tetragonal CuAgAsO$_{4}$ in I-4, tetragonal, +1.5% shear strain between [100] and [001] / HSE06 hybrid DFT (remark: doubtful: it relaxed to a cell whose proportions differ from the given one's by over 8%) / calculated band gap 2.8 eV
tetragonal Zn$_{4}$CdSTe$_{4}$ in I-4, tetragonal, on the lattice of MgZn4STe4 / r2SCAN meta-GGA / calculated band gap 1.7 eV
hexagonal intermetallic CuZnGa in P-62m, hexagonal / HSE06 hybrid DFT / calculated band gap 0.0 eV
triclinic InNa$_{3}$I$_{2}$Cl$_{4}$ in P-1, triclinic, +1% biaxial strain in the (001) plane / HSE06 hybrid DFT / calculated band gap 3.1 eV
MgZnS2 in R3m / vdW-DF3-opt1 / calculated band gap 2.3 eV
K2NiF4-type ZnRb$_{2}$F$_{4}$ / WC / calculated band gap 4.4 eV
orthorhombic Bi$_{2}$O$_{2}$S in Pnnm, orthorhombic, +0.5% uniaxial strain along [001] / RS-DDH / calculated band gap 1.5 eV
NiAu2Si in I-4m2 / HSE06 hybrid DFT / calculated band gap 0.0 eV
rhombohedral GaBP$_{2}$ in R3m, rhombohedral / DFT-LDA / calculated band gap 0.3 eV
monoclinic HgAg$_{2}$GeS$_{3}$Te in Cm, monoclinic, +3% biaxial strain in the (001) plane / evGW0@r2SCAN (remark: doubtful) / calculated band gap 0.6 eV
tetragonal CuAg$_{2}$AsTe$_{4}$ in I-4, tetragonal, +2% biaxial strain in the (110) plane / r2SCAN meta-GGA / calculated band gap 0.0 eV
TiSiO4 in Cmmm / HSE06 hybrid DFT / calculated band gap 2.7 eV